Simulation summary

Within DFT (r2SCAN), La8Rh2C in C2/m is found to have a magnetisation of 0.020 T and a spin polarisation at Fermi level of 32 %.

Within DFT (r2SCAN), Rb2MgNiH6 in P-3m1 is found to have a hole mass (in the ab plane) of 2.3 m_e and a hole mass (along c) of 4.8 m_e.

The 119Sn Mössbauer spectrum of YSn2 in Cmcm was studied in DFT (r2SCAN), where its mean isomer shift against CaSnO3 or SnO2 equals 2.17 mm/s.

MoLaAsO in P4/nmm was studied in DFT (r2SCAN), where its formation energy equals -2.0 eV/atom.